First-principles data

compound, symmetry, case, method, remark, result
MgZr₃C₂, "P6₃/mmc, no. 194", "neutral native Zr interstitial, 36-atom cell", DFT (r2SCAN), -, mean density of states in a window of roughly ±0.4 eV centred on EF 0.446 states/eV per atom
Nb₄WSe₁₀, "Cm, no. 8", "neutral Nb vacancy defect (site 4 of 4), 45-atom cell, from the pure elements", rev-vdW-DF2, doubtful: it includes the strain energy of another functional's geometry, defect formation energy 4.43 eV
V₃Mo₄, "R3̄, no. 148", "Hf-on-Mo substitution (next to 2 Mo and 6 V), 1 in 16", DFT-PBEsol, -, energy of substitution 0.71 eV
PdPS, P213, "neutral Pd-on-S antisite, 24-atom cell", SOGGA11, -, mean density of states in a window of roughly ±0.4 eV centred on EF 0.463 states/eV per atom
TiAu₃Zn₂, "P4/mmm, no. 123", "(110) surface plane, 8.6 Å film", DFT-PBEsol, doubtful, spin polarisation in the vicinity of the Fermi level 2.37 %
Hg₂STe, "I4̄2d, no. 122", -, r2SCAN+SOC, doubtful: it includes the strain energy of another functional's geometry, heat of formation -0.23 eV per atom
Ba₂SnTe₃, "P3̄m1, no. 164", "neutral Ba vacancy defect, 24-atom cell", DFT (LDA), "doubtful: the cell, or its vacuum, may be too small for this result", calculated largest energy gap near the Fermi level 0.841 eV; calculated electronic gap between occupied and empty levels 0.000 eV
B₅N₄As, "Imm2, no. 44", "Si-on-B substitution (next to 4 N), 1 in 25", DFT (r2SCAN), -, unit-cell edge length a 2.746 angstrom; length of lattice vector b 14.04 angstrom; cell length c 3.834 angstrom; mean distance between the dopant and its 4 nearest neighbours 1.751 angstrom; atomic volume change ΔΩ/Ω0 2.157 %
FeAl₅, "Pmma, no. 51", "(001) surface plane, 13.9 Å film", hybrid DFT (HSE06), doubtful: it includes the strain energy of another functional's geometry, surface energy per unit area 1.37 J m⁻²
CsCo2S2, I4/mmm, "(101) surface, 3.6 Å film", DFT-PBEsol, -, surface energy per unit area 0.66 J m⁻²
SnGe₅, "Cmc2₁, no. 36", "(100) surface plane, 12.3 Å film, hydrogen-capped", HISS, -, calculated smallest direct gap 1.772 eV
SnGeO₄, "C2/m, no. 12", -, DFT (r2SCAN), -, heat of formation -1.72 eV per atom